Simulation summary

[WC] Mg3InAlO6 in R3m, rhombohedral, V(O)× (site 6 of 6), vs. pure elements, 33 atoms/cell (remark: doubtful: it includes the strain energy of another functional's geometry): formation energy E_f = 4.7 eV
[PET-OMAD-S (machine-learned potential)] ScPt2Ga7 in I4/mmm, tetragonal, V(Ga)× (4-fold site), vs. pure elements, 30 atoms/cell: formation energy E_f = 1.1 eV
[hybrid DFT (HSE06)] CaCu5-type SrPt5, Ar(i)×, 36-atom cell, Sr-rich growth conditions (remark: doubtful: it includes the strain energy of another functional's geometry): formation energy E_f = 4.2 eV
[DFT (r2SCAN)] TlMo2O2Cl7 in P-1, neutral Mo interstitial, 24-atom cell, from the pure elements (remark: doubtful: it includes the strain energy of another functional's geometry): formation energy E_f = 1.2 eV